Be₈Hg₂Po₇Te₃ (P1), H at an interstitial site by the study of a defect (r2SCAN, against HSE06's band edges) -> ΔHf of the defect at EF = E_VBM + Eg/2 in its most favorable growth limit 1.26 eV
Nb₂CuAl₃ (R3̄m) by r2SCAN -> bulk modulus K 163 GPa